DFT results

| Crystal | Space group | Method | Result |
|---|---|---|---|
| La₂RuSn₄ | Amm2, no. 38 | r²SCAN | absorption cross section per unit volume of a small sphere in water from 400 to 700 nm 15 μm²/μm³; absorption cross section per unit volume of a small sphere in water from 700 to 1350 nm 5.5 μm²/μm³ |
| Ca2Ni4Sn3Ge | P-4m2 | r²SCAN | Fermi-level density of states g(EF) in the presence of SOC 0.54 per eV per atom |